PBEsol ΔSCF on HSE06 geometries predicts that a Si atom (bonded to 3 O at 1.61 to 1.63 Å and 1 Si at 2.34 Å; 4.0 Å from the defect's centre; 0.6 Å into the amorphous SiO2 from the interface) at a Si dangling bond (backed by three O) (charge 0; spin moment 1 μB; 1.2 Å into the amorphous SiO2 from the interface) in a stack of structural model 2 of SiO$_2$ on (111)-oriented Si (remark: atoms' shifts narrowly missed their lab check; one small model of the interface; the frozen core made Si's shifts 12% too large in test molecules; includes this model's interface dipole) has an initial-state part of the Si 2p shift (relative to the mean line inside the Si without the defect) of 1.10 eV and a final-state (screening) part of the Si 2p shift (relative to the mean line inside the Si without the defect) of 1.25 eV.